When the point defect Li_Ga in wurtzite GaN in #186 (net spin 2 μB at charge 0 and 1 μB at charge -1) is calculated with DD-r2SCAN, the transition level ε(0/−1) measured from the VBM is 0.88 eV and the transition level ε(0/−1) measured down from the CBM is 2.81 eV. In the lab, GaN (P63mc) shows a defect level above the valence band of 0.75 eV (for Li, acceptor, approximate, from broad PL band assuming conduction band to acceptor recombination, photoluminescence) and a defect level above the valence band of 0.75 eV (for Li, acceptor).

When a nearest-neighbor Zn_Si–Li_i pair in Si-I (in its lowest form at each charge) is calculated with HSE, the transition level ε(0/−1) measured from the VBM is 0.25 eV, the pressure coefficient of the (0/-1) transition level relative to the valence band maximum is -5 meV/GPa and the pressure dependence of the (0/-1) level depth below EC, d(EC − ET)/dP is -12 meV/GPa.

We ran HSE06 + a hydrogenic model with r2SCAN's band mass on the point defect Al_i in rock-salt MgO (remark: a lower state may be missing; the host's gap may be too narrow; this method missed its lab check) and found that its transition level ε(+1/0) measured from the VBM is 6.49 eV and its transition level ε(+1/0) measured down from the CBM is 0.05 eV.

We ran r2SCAN+rVV10 + spin-orbit coupling on Nb on Mo's site beside a vacancy of S in free-standing monolayer 2H-MoS2 (remark: such values missed their lab check) and found that its transition level ε(+1/0) measured from the VBM is -0.30 eV, its transition level ε(+1/0) measured down from the CBM is 2.03 eV, its position of the +1/0 defect transition level relative to E_vac is -6.42 eV, its transition level ε(0/−1) measured from the VBM is 0.63 eV, its transition level ε(0/−1) measured down from the CBM is 1.10 eV and its position of the 0/-1 defect transition level relative to E_vac is -5.50 eV.

When the point defect P_O in rutile TiO2 in #136 is calculated with DD-RSH-CAM (remark: a charge may not be stable; this method missed its lab check), the transition level ε(+5/+4) measured from the VBM is 3.44 eV and the transition level ε(+5/+4) measured down from the CBM is 0.64 eV.

When the point defect Co_i in zinc-blende ZnTe is calculated with r2SCAN+rVV10 with HSE06 band edges (remark: a lower state may be missing; spin-orbit coupling matters here, and is left out; less sure for a partly filled d or f shell; a charge may not be stable), the transition level ε(0/−1) measured from the VBM is 2.17 eV, the transition level ε(0/−1) measured down from the CBM is 0.15 eV, the transition level ε(−1/−2) measured from the VBM is 2.24 eV and the transition level ε(−1/−2) measured down from the CBM is 0.09 eV.

When the Se-vacancy defect in suspended monolayer SnSe with the puckered, black-phosphorus-like structure is calculated with r2SCAN+rVV10 + spin-orbit coupling (remark: one charge is never the lowest in HSE06 (negative U); such values missed their lab check), the transition level ε(0/−1) measured from the VBM is 1.04 eV, the transition level ε(0/−1) measured down from the CBM is 0.27 eV and the position of the 0/-1 defect transition level relative to E_vac is -3.61 eV.

We ran r2SCAN+rVV10 on Se site substituted by SH in free-standing 2D 1T-PtSe2 (remark: such values missed their lab check) and found that its transition level ε(+1/0) measured from the VBM is 0.77 eV, its transition level ε(+1/0) measured down from the CBM is 0.81 eV, its position of the +1/0 defect transition level relative to E_vac is -5.18 eV, its transition level ε(0/−1) measured from the VBM is 1.29 eV, its transition level ε(0/−1) measured down from the CBM is 0.28 eV and its position of the 0/-1 defect transition level relative to E_vac is -4.66 eV.

When the point defect P_O in wurtzite BeO in #186 is calculated with G0W0@r2SCAN + r2SCAN relaxation energies (remark: a charge may not be stable; the host's gap may be too narrow; not converged with the cell's size; not checked against measurements), the transition level ε(+2/+1) measured from the VBM is 3.72 eV and the transition level ε(+1/0) measured from the VBM is 4.01 eV.

When the point defect W_Y in monoclinic YAl3N4 in #8 (an ordered alloy) is calculated with r2SCAN with HSE06 band edges (remark: spin-orbit coupling matters here, and is left out; less sure for a partly filled d or f shell; the host's gap may be too narrow), the transition level ε(+2/+1) measured from the VBM is 2.29 eV, the transition level ε(+2/+1) measured down from the CBM is 1.42 eV, the transition level ε(+1/0) measured from the VBM is 2.99 eV and the transition level ε(+1/0) measured down from the CBM is 0.72 eV.

We ran rev-vdW-DF2 on Ni on W's site in free-standing monolayer 2H-WSe2 (remark: such values missed their lab check) and found that its transition level ε(+1/0) measured from the VBM is 0.05 eV, its transition level ε(+1/0) measured down from the CBM is 1.54 eV, its position of the +1/0 defect transition level relative to E_vac is -5.26 eV, its transition level ε(0/−1) measured from the VBM is 0.99 eV, its transition level ε(0/−1) measured down from the CBM is 0.61 eV and its position of the 0/-1 defect transition level relative to E_vac is -4.32 eV.

We ran HSE on the N-on-Zr defect in suspended monolayer β-ZrNCl (remark: the defect holds the carrier little better than the perfect sheet does; such values missed their lab check) and found that its transition level ε(+2/+1) measured from the VBM is -0.39 eV, its transition level ε(+2/+1) measured down from the CBM is 3.28 eV and its position of the +2/+1 defect transition level relative to E_vac is -7.81 eV.

We ran dielectric-dependent range-separated hybrid r2SCAN on a vacancy of S in free-standing monolayer GaS (remark: the defect holds the carrier little better than the perfect sheet does; such values missed their lab check) and found that its transition level ε(+2/+1) measured from the VBM is 0.45 eV, its transition level ε(+2/+1) measured down from the CBM is 3.84 eV and its position of the +2/+1 defect transition level relative to E_vac is -6.89 eV.

When B on O's site in cubic Sc2O3 in Ia-3 is calculated with DD-RSH-CAM (remark: an unsure finite-size correction; the host's gap may be too wide), the transition level ε(+5/+4) measured from the VBM is 3.80 eV and the transition level ε(+5/+4) measured down from the CBM is 3.48 eV.

We ran r²SCAN on Au on Hf's site in monoclinic HfO2 in P21/c (net spin 1 μB at charge 0 and 0 μB at charge -1) (remark: one charge is never the lowest (negative U); this method missed its lab check) and found that its transition level ε(0/−1) measured from the VBM is 0.44 eV and its transition level ε(0/−1) measured down from the CBM is 4.14 eV.

When a vacancy of Zr in free-standing monolayer 1T-ZrS2 is calculated with rev-vdW-DF2 (remark: one charge is never the lowest in HSE06 (negative U); such values missed their lab check), the transition level ε(+2/+1) measured from the VBM is -0.05 eV, the transition level ε(+2/+1) measured down from the CBM is 1.19 eV, the position of the +2/+1 defect transition level relative to E_vac is -6.65 eV, the transition level ε(+1/0) measured from the VBM is -0.10 eV, the transition level ε(+1/0) measured down from the CBM is 1.23 eV and the position of the +1/0 defect transition level relative to E_vac is -6.69 eV.

When the point defect C_i in zinc-blende AlAs is calculated with HSE (remark: a lower state may be missing; this method missed its lab check), the transition level ε(+1/0) measured from the VBM is 0.58 eV, the transition level ε(+1/0) measured down from the CBM is 1.51 eV, the transition level ε(0/−1) measured from the VBM is 1.37 eV, the transition level ε(0/−1) measured down from the CBM is 0.72 eV, the transition level ε(−1/−2) measured from the VBM is 1.72 eV and the transition level ε(−1/−2) measured down from the CBM is 0.37 eV.

When interstitial O in 4H-SiC in P63mc (net spin 1 μB at charge +1 and 0 μB at charge 0, in a metastable form at charge 0) is calculated with r²SCAN (remark: this method missed its lab check), the transition level ε(+1/0) measured from the VBM is 0.26 eV and the transition level ε(+1/0) measured down from the CBM is 2.35 eV.

We ran rev-vdW-DF2 on Al adatom on free-standing monolayer 2H-MoSe2 (remark: depends on the cell's size; such values missed their lab check) and found that its transition level ε(+1/0) measured from the VBM is 1.08 eV, its transition level ε(+1/0) measured down from the CBM is 0.41 eV and its position of the +1/0 defect transition level relative to E_vac is -4.45 eV.

When an extra Mg atom in OSG (SiCOH) with a CH3:Si ratio of 1:3 (mean over cells' lowest sites) is calculated with r2SCAN+rVV10 on r2SCAN geometries (remark: not checked against measurements; the glass is a bond-switching model), the transition level ε(+2/0) measured from the VBM is 3.29 eV.

When Ga replacing one Ge atom in isolated 1L puckered GeSe is calculated with dielectric-dependent range-separated hybrid r2SCAN (remark: such values missed their lab check), the transition level ε(+1/0) measured from the VBM is 0.77 eV, the transition level ε(+1/0) measured down from the CBM is 1.88 eV, the position of the +1/0 defect transition level relative to E_vac is -4.74 eV, the transition level ε(0/−1) measured from the VBM is 1.38 eV, the transition level ε(0/−1) measured down from the CBM is 1.27 eV and the position of the 0/-1 defect transition level relative to E_vac is -4.13 eV.

We ran DD-r2SCAN on the point defect Ga_Si in β-Si3N4 (in its lowest form at each charge) (remark: not checked against measurements) and found that its transition level ε(0/−1) measured from the VBM is 1.20 eV, its pressure coefficient of the (0/-1) transition level relative to the valence band maximum is -2 meV/GPa and its pressure dependence of the (0/-1) level depth below EC, d(EC − ET)/dP is 16 meV/GPa.

When Hf on Sc's site in ScAl7N8 in Cm (an ordered alloy) is calculated with r2SCAN with HSE06 band edges + a polaron self-interaction correction (remark: spin-orbit coupling matters here, and is left out; less sure for a partly filled d or f shell; the host's gap may be too narrow; this method missed its lab check), the transition level ε(+1/0) measured from the VBM is 4.80 eV and the transition level ε(+1/0) measured down from the CBM is 0.54 eV.

When interstitial Zn in HfSiO4 in I41/amd is calculated with G0W0@r2SCAN + r2SCAN relaxation energies (remark: a lower state may be missing; the host's gap may be too narrow; the carriers probably lie mostly on the host's atoms; not converged with the cell's size; not checked against measurements), the transition level ε(0/−2) measured from the VBM is 6.60 eV.